DFT results

amorphous oxide of Ga and Zn in the atomic ratio 1:5, Zn atom (bonded to 4 O; 3.61 Å from the defect) at an O vacancy with one H 2.5 Å away (charge -1; as H on metal; the missing O was bonded to 1 Ga and 3 Zn; the metals nearest to the vacant site are Ga at 1.6 Å, Zn at 1.6 Å, Zn at 1.7 Å, Zn at 2.5 Å and Ga at 3.2 Å) by r2SCAN (remark: not checked against measurements; a learned potential made the glass; metals trap two of the electrons, and in HSE06 such forms are almost never as stable as charge +1; without the cell's charged background, about 0.2 eV higher per unit of positive charge; with the core hole its sign may differ) → initial-state Zn 1s binding-energy shift (relative to its element's mean in the defect-free film) -0.21 eV, initial-state Zn 1s binding-energy shift (relative to the same atom without the defect) 0.15 eV
amorphous InGaZnO_x (In/Ga/Zn molar ratio 2/1/3), Zn atom (bonded to 4 O; 3.73 Å from the defect) at an O vacancy (charge +2; the missing O was bonded to 2 In and 2 Zn; nearest metals Zn at 2.1 Å, In at 2.3 Å, In at 2.3 Å, Zn at 2.4 Å and Zn at 3.5 Å) by r2SCAN (remark: not checked against measurements; a learned potential made the glass; without the cell's charged background, about 0.2 eV higher per unit of positive charge; with the core hole its sign may differ) → initial-state Zn 1s binding-energy shift (relative to its element's mean in the defect-free film) 0.19 eV, initial-state Zn 1s binding-energy shift (relative to the same atom without the defect) -0.03 eV
amorphous In-Zn oxide (In:Zn = 1:2), Zn atom (bonded to 4 O; 3.84 Å from the defect) at interstitial H (charge -1; as a hydroxyl; nearest metals Zn at 2.4 Å, Zn at 2.4 Å, Zn at 2.4 Å, Zn at 2.4 Å and In at 2.5 Å) by r2SCAN (remark: not checked against measurements; a learned potential made the glass; it may ionize in a larger cell; metals trap two of the electrons, and in HSE06 such forms are almost never as stable as charge +1; without the cell's charged background, about 0.2 eV higher per unit of positive charge; with the core hole its sign may differ) → initial-state Zn 1s binding-energy shift (relative to its element's mean in the defect-free film) 0.10 eV, initial-state Zn 1s binding-energy shift (relative to the same atom without the defect) 0.40 eV
amorphous InGaZnO_x (In/Ga/Zn molar ratio 1/3/6), Zn atom (bonded to 4 O; 3.63 Å from the defect) at an O vacancy holding one H (charge +1; as H on metal; the missing O was bonded to 4 Zn; nearest metals Zn at 1.8 Å, Zn at 2.1 Å, Zn at 2.7 Å, Zn at 2.8 Å and Ga at 3.5 Å) by r2SCAN (remark: not checked against measurements; a learned potential made the glass; without the cell's charged background, about 0.2 eV higher per unit of positive charge; with the core hole its sign may differ) → initial-state Zn 1s binding-energy shift (relative to its element's mean in the defect-free film) 0.17 eV, initial-state Zn 1s binding-energy shift (relative to the same atom without the defect) 0.10 eV
amorphous oxide of In and Zn in the atomic ratio 1:5, Zn atom (bonded to 5 O; to 4 O without the defect; 3.71 Å from the defect) at an O vacancy (charge 0; the missing O was bonded to 1 In and 3 Zn; nearest metals In at 2.1 Å, Zn at 2.2 Å, Zn at 2.5 Å, Zn at 2.7 Å and Zn at 3.1 Å) by r2SCAN (remark: not checked against measurements; a learned potential made the glass; it may ionize in a larger cell; with the core hole its sign may differ) → initial-state Zn 1s binding-energy shift (relative to its element's mean in the defect-free film) -0.15 eV, initial-state Zn 1s binding-energy shift (relative to the same atom without the defect) -0.03 eV